Computed values

r2SCANh run on Pb₂RbCsSTe₂ (space group Cm), +1.8% shear deformation between [001] and [010] finished: computed band gap = 1.5 eV
HSE06 run on MgCN₂ (space group R3̄m), biaxially strained by +2% in the (112̄0) plane, cell otherwise fixed finished: computed band gap = 4.9 eV
HSE06 run on In₄Sb₃Se (space group Pmm2) finished: computed band gap = 0.0 eV
HSE06 run on Al₂ZnY₃ (space group P4/mmm) finished: computed band gap = 0.0 eV